- tetragonal LaY4Ag(101) (space group P4/mmm), film thickness 10.4 Å: hybrid DFT (HSE06) calculated bandgap energy 0.00 eV
- BaLaPd2Sb2 (space group P-3m1), (11-20) surface, 6.8 Å film: r2SCAN+SOC calculated bandgap energy 0.00 eV